Simulation summary

Within PBE0-D3(BJ) on r²SCAN+rVV10 geometries, the reaction P=O + H2O → P(OH)-OH of one molecule with one P=O bond in phosphosilicate glass (P/Si molar ratio 0.125, simulated as Si32P4O74) (3-bond average, typical sites) (remark: barely checked against measurements; the glass is a bond-switching model; probably about 0.2 eV too low, to judge by coupled cluster on molecules) is found to have a transition-state energy (relative to the free gas and the empty glass) of 1.19 eV and an activation barrier (from the molecule's lowest state beside the bond) of 1.66 eV. Within rev-vdW-DF2, the band of the O-H stretch of OH bonded to two Al (the lower in wavenumber of 2 such; one mode per cell) at the reacting site before the step O-H* + O-HfCl3* → (O)2HfCl2* + HCl (earlier: HfCl4 binds at O-H and loses Cl as HCl) on hydroxylated alpha-Al2O3 (0001) carrying 15.3 × 10¹⁴ bridging OH/cm² (1.4 nm² per periodic cell) is found to have a mean length of the stretching bonds of 0.973 Å.